Computed values

HSE06 hybrid DFT run on A-lanthanum oxide, oxygen self-interstitial, charge +1, spin 1/2, about Ci symmetry, nucleus: La with 7 O at 2.29 to 2.73 Å, 2.6 Å from the atom with the most spin, mean of 2 alike (remark: this charge is never the stable one; the isotropic part lacks core polarization) finished: eigenvalue of the ¹³⁹La hyperfine interaction tensor with the smallest absolute value = 2.37 MHz, principal ¹³⁹La hyperfine coupling of second-largest magnitude = -7.90 MHz, largest-magnitude principal value of the ¹³⁹La hyperfine tensor = -8.21 MHz